DFT results

an As vacancy near the interface of Al2O3 on In0.5Ga0.5As(110), 0.6 Å into the In0.5Ga0.5As from interface 1, the upper (110) face of In0.5Ga0.5As against Al2O3, at a site bonded to 1 Al + 2 Ga + 1 In by HSE06 (remark: one site in one model; shallow levels aren't counted; includes a wider rearrangement of the stack) -> q(E_F = E_VBM), In0.5Ga0.5As 1 e, thermodynamically stable charge state at E_F = E_CBM in In0.5Ga0.5As -1 e
an In vacancy near the interface of pseudomorphic In0.5Ga0.5As on InP(001), 3.7 Å into the InP from interface 1, at a site bonded to 4 P by TASK (remark: one site in one model; shallow levels aren't counted; the defect moves or rebonds away from this site) -> q(E_F = E_VBM), In0.5Ga0.5As 1 e, thermodynamically stable charge state at E_F = E_CBM in In0.5Ga0.5As -3 e